DFT results

Zn-site-doped InGaZnO4 (R3m, Al/(Al + Zn) = 6.25 at.%, N_Al = 7.7×10²⁰ cm⁻³), gallium and zinc occupying different crystal layers, neutral dopant superlattice, r2SCAN cell parameters of the undoped host, SOC excluded | LAK on r2SCAN geometries (remark: not checked against measurements) | root-mean-square matrix element for electron scattering by dopants, multiplied by the cell volume, at wavevector transfer 0.60 Å⁻¹ and 1.09 eV from the band edge: 3 eV Å³
gas-phase dissociative ionization e⁻ + InEt3 → InEt2⁺ + C2H5 + 2 e⁻ | PBE0-D3(BJ)//ωB97X-D3(BJ) (remark: not checked against measurements) | thermochemical threshold at 0 K: 7.95 eV